Computed values

Compound	Space group	Case	Functional	Remark	Result
β-Si<sub>3</sub>N<sub>4</sub>	-	Tc on the Si site, charge -2, spin 1/2, about C1 symmetry, nucleus: Tc with 5 N at 1.96 to 2.45 Å, part of the defect and with the most spin	HSE06 hybrid DFT	transition-metal guests' couplings missed their lab check; the orbital term is left out, and may be large	isotropic ⁹⁹Tc hyperfine coupling a -235 MHz; axial ⁹⁹Tc hyperfine coupling b (A∥ = a + 2b) -114 MHz
monoclinic ZrO2	P21/c	N on O's site next to N on O's site, charge -1, spin 1/2, on the O site with 4 Zr at a mean 2.21 Å and the O site with 4 Zr at a mean 2.21 Å, about Ci symmetry, nucleus: O with 4 Zr at 2.15 to 2.26 Å, 2.73 Å from the atom with the most spin, mean of 2 alike	r2SCAN on HSE06 geometries	this charge is never the stable one; in a test radical the isotropic part was over 25% off the all-electron value	isotropic ¹⁷O hyperfine coupling a -1.07 MHz; axial ¹⁷O hyperfine coupling b (A∥ = a + 2b) -1.33 MHz
p(2×2)-O on Ru(0001) at a quarter monolayer in hcp hollows	-	band of the in-plane vibration of H bonded to three Ru (the higher in wavenumber of 2 such; one mode per cell) at the reacting site after the step MeOH → OMe* + H* (MeOH dissociates at a bond to H), lateral cell size 1.0 nm²	r2SCAN+rVV10	such values missed their lab check in r2SCAN+rVV10; the product may have lower forms	harmonic wavenumber 859 cm-1; harmonic wavenumber with D in place of H 608 cm-1
α-quartz SiO<sub>2</sub>(0001) slab terminated with 9.7 fluorine atoms per nm²	-	etch step (*O)SiF3 + H2O(g) → *OH + SiF3(OH)(g) (H2O breaking the last Si-O back bond; once the site has reacted with 1 HF), periodic slab with a lateral area of 1.44 nm²	r2SCAN+rVV10	one edge is a state of the slab's back	lowest unoccupied level of the slab (after the step, with any gaseous product gone, relative to vacuum) -2.67 eV
Si–F bond-breaking reaction of Si(OH)<sub>3</sub>-F with water in the aqueous phase	-	+4 explicit H2O, pure H2O, associative	DLPNO-CCSD(T)/CBS//B3LYP-D4 plus ωB97M-V/SMD solvation	this method missed its lab check; in ωB97M-V/SMD it lies below a neighboring minimum, so is no barrier from that side	Gibbs energy of the second transition state relative to the separated reactants (H transfer, 25 °C) 49.7 kJ/mol
monoclinic Ga<sub>2</sub>O<sub>3</sub>	-	missing O atom neighboring a missing O atom, charge +1, spin 1/2, on the O site with 3 Ga at a mean 1.91 Å and the O site with 3 Ga at a mean 1.87 Å, about C1 symmetry, nucleus: O with 3 Ga at 1.85 to 1.95 Å, 1.9 Å from the atom with the most spin	r2SCAN on HSE06 geometries	this charge is never the stable one	quadrupole coupling eQVzz/h of ¹⁷O 6.72 MHz; net spin on the atom (in its Voronoi cell) 0.040 electrons
isolated Ni adatom on W(110) under 3% biaxial tensile strain	-	-	DFT (PBEsol)	not checked against measurements	hopping diffusion barrier in the easiest direction 0.500 eV
AlH<sub>2</sub>Br(ads) → AlHBr(ads) + H(ads) on Al-terminated D023-ZrAl<sub>3</sub>(110)	-	-	harmonic transition-state theory on RPBE//rev-vdW-DF2	-	log10 of the forward rate constant in s⁻¹ (200 °C) 10.1; log10 of the forward rate constant in s⁻¹ (300 °C) 10.7; log10 of the forward rate constant in s⁻¹ (400 °C) 11.2; log10 of the backward rate constant in s⁻¹ (300 °C, per site at unit coverages) 11.6; log10 of the reaction probability per collision from the gas (300 °C) 0.0
amorphous In-Ga-Zn-O (In:Ga:Zn = 3:1:2)	-	In atom (bonded to 6 O; 2.96 Å from the defect) at interstitial H (charge -1; as a hydroxyl; nearest metals Ga at 2.3 Å, Zn at 2.6 Å, In at 2.7 Å, Ga at 2.8 Å and In at 2.8 Å)	r2SCAN meta-GGA	not checked against measurements; a learned potential made the glass; it may ionize in a larger cell; metals trap two of the electrons, and in HSE06 such forms are almost never as stable as charge +1; without the cell's charged background, about 0.2 eV higher per unit of positive charge; with the core hole its sign may differ	initial-state In 1s binding-energy shift (relative to its element's mean in the defect-free film) -0.34 eV; initial-state In 1s binding-energy shift (relative to the same atom without the defect) 0.13 eV
solid Fe2(iPr-amd)4	-	molecular solid, space group: C2/c, formula units per primitive cell: 2	rev-vdW-DF2	-	mean Fe-N bond length 2.077 Å; shortest intermolecular H-H contact 2.10 Å; shortest intermolecular C-H contact 2.91 Å; shortest intermolecular C-C contact 3.62 Å
amorphous In-Ga-O with In:Ga = 3:1	-	In atom (bonded to 5 O and 1 H; to 6 O without the defect; 2.36 Å from the defect) at an O vacancy with one H 3.6 Å away (charge -1; as H on metal; the missing O was bonded to 3 In and 1 Ga; the metals nearest to the vacant site are Ga at 1.3 Å, In at 1.7 Å, In at 2.6 Å, In at 2.6 Å and In at 3.7 Å)	LAK on r2SCAN geometries	such values missed their lab check, which had only other elements; a learned potential made the glass; metals trap two of the electrons, and in HSE06 such forms are almost never as stable as charge +1	quadrupole coupling C_Q of ¹¹⁵In 168 MHz
the aqueous cleavage of the Si-Cl bond of Si(SiH3)3-Cl (a cluster model of silicon after a halogen's etch) by OH⁻	-	4 further explicit waters, etchant at 1 mol/L, associative path	r2SCAN-D4/SMD//B3LYP-D4	this method missed its lab check; no saddle was found, so a constrained structure stands in for it	Gibbs energy of the first transition state relative to the separated reactants (Si-O forms, 25 °C) 31.1 kJ/mol
HCOOH* dissociation to CHOH* and O* on the PhEt-covered Mo(321) surface (1.2 PhEt/nm²)	-	1.67 nm² cell, PhEt: ethylbenzene	harmonic transition-state theory on RPBE//rev-vdW-DF2	any barrier to entering the layer is left out	log10 of the reaction probability per collision from the gas (300 °C, if the layer doesn't block it) -0.1
ordered Hf<sub>0.5</sub>Zr<sub>0.5</sub>O<sub>2</sub>	Pc, monoclinic	Mg on the Hf site, polar orthorhombic phase, Hf and Zr in alternate (001) planes, charge -2, C1 symmetry, atom: the defect's Mg, with 7 O as neighbours	r2SCAN meta-GGA	-	on-site force constant (stiffest axis, with all other atoms held) 8.62 eV/Å²; on-site force constant (middle axis, with all other atoms held) 6.63 eV/Å²; on-site force constant (softest axis, with all other atoms held) 5.59 eV/Å²
Ti replacing Co at the Σ5 (310) symmetric tilt boundary about [001] in fluorite-structured CoSi<sub>2</sub>	-	Co substitutional site, 0.2 Å off the boundary plane, 1 solute/0.89 nm²	r2SCAN meta-GGA	not checked against measurements; a lower, rearranged form isn't counted	segregation energy from its most stable form, off the lattice sites beside an empty Co site, in bulk CoSi2 (negative if bound) -1.56 eV
the reaction Al(C2H5)(Cp)* → Al(C2H5)* + (Cp)* on Al-terminated Ni2Al3(10-11)	-	-	harmonic transition-state theory on r2SCAN+rVV10//rev-vdW-DF2	the same calculation in rev-vdW-DF2 missed its lab check on barriers; an adsorbate's ring lies on the surface, and has nearly left its metal; the saddle has no imaginary mode on a rigid slab	log10 of the forward rate constant in s⁻¹ (200 °C) 11.8; log10 of the forward rate constant in s⁻¹ (300 °C) 11.9; log10 of the forward rate constant in s⁻¹ (400 °C) 12.0
wurtzite GaN	P63mc	Cd on Ga's site next to F on N's site, charge -1	r2SCAN meta-GGA	such values missed their lab check, which had only other elements	initial-state Ga 2p binding-energy shift from the perfect crystal (one atom 2.2 Å from the defect's centre) 0.06 eV; initial-state Ga 2p binding-energy shift from the perfect crystal (one atom 2.4 Å from the defect's centre) -0.59 eV; initial-state Ga 2p binding-energy shift from the perfect crystal (one atom 2.5 Å from the defect's centre) 0.16 eV; initial-state Ga 2p binding-energy shift from the perfect crystal (one atom 3.1 Å from the defect's centre) -0.47 eV; initial-state Ga 2p binding-energy shift from the perfect crystal (one atom 3.2 Å from the defect's centre) -0.52 eV; initial-state Ga 2p binding-energy shift from the perfect crystal (one atom 3.4 Å from the defect's centre) -0.53 eV
cubic SrTiO<sub>3</sub> (Pm-3m) containing 2.1×10²¹ cm⁻³ substitutional Nb on Ti sites (12.5% site fraction)	-	regularly spaced neutral dopants, constrained to the pristine r2SCAN cell	r2SCAN meta-GGA	not checked against measurements; forms that distort the whole host were lower	mean linear lattice strain if the cell were freed 0.444 %; linear lattice strain per dopant density 2.12 Å³; calculated change in the band gap from the dopants' lattice strain alone -0.030 eV
bare Ti(0001) substrate	-	ordered monolayer of the amine C10H6F17N (R-NH2 → RNH2*, R = 1H,1H,2H,2H-perfluorodecyl), 2.25 × 10¹⁴ molecules/cm², 1 per cell	BEEF-vdW on rev-vdW-DF2 geometries	this kind of calculation missed its lab check; r2SCAN+rVV10's magnetism here may be an artefact; such changes were mostly too negative; without spin, though the layer may be magnetic	change in work function on coating -0.96 eV
TiO<sub>2</sub>:Y (rutile, 2 Y_Ti + 1 V_O in 8 f.u.)	-	lowest-energy config. found, fully strained (101) epi film on IrO<sub>2</sub>, SG P1	DFT-LDA	not checked against measurements; the rutile cell is partly reconstructed; the film keeps a shear from its dopants' order	strain imposed on the film's plane through the basal lattice constant (positive if tensile) -5.45 %; strain imposed on the film's plane through lattice constant c (positive if tensile) 1.28 %
InAl3P4	P-43m	Cr on Al's site, an ordered alloy, with the pure elements as reservoirs	rev-vdW-DF2 with HSE06 band edges	not checked against measurements	formation energy with Fermi level in mid gap 2.08 eV; most stable charge with Fermi level in mid gap 0.00 e
interstitial O atom in the vicinity of the a-HfO<sub>2</sub>/a-In<sub>3</sub>GaZn<sub>2</sub>O<sub>8</sub> interface	-	4.3 Å deep in amorphous In<sub>3</sub>GaZn<sub>2</sub>O<sub>8</sub> measured from interface 2, +2 state with 1 In and 2 O neighbours, -2 state with 3 In and 1 Zn neighbours	TASK	one site in one model; one charge is only metastable; the glass itself may hold the carrier; its depth differs with its charge; the same calculation in HSE06 missed its lab check	transition level above valence band of amorphous In3GaZn2O8 (+1/0) -0.68 eV
zinc-blende GaSb	F-43m	B migration by the vacancy mechanism, path: the lowest for long-range travel, on Ga's site, paired with a vacancy of Ga, charge -3	r2SCAN meta-GGA	not checked against measurements	migration barrier at a hydrostatic volume change of -1.5% 2.595 eV; migration barrier at a hydrostatic volume change of +1.5% 2.586 eV; migration barrier at -2% biaxial strain in the (001) plane in the most favourable orientation 2.499 eV; migration barrier at -1% strain under uniaxial stress along [110] in the most favourable orientation 2.521 eV; migration barrier at +1% strain under uniaxial stress along [110] in the most favourable orientation 2.573 eV
second transition state in the aqueous cleavage of the Si-H bond of SiH3-H by F⁻ with NH4⁺	-	3 further explicit waters, etchant at 1 mol/L, its parts already together, associative path; at this point: Si-H breaks and H transfer	B3LYP-D4/C-PCM	-	Si-H distance (bond to the leaving group) 1.883 Å; magnitude of the imaginary frequency 700 cm-1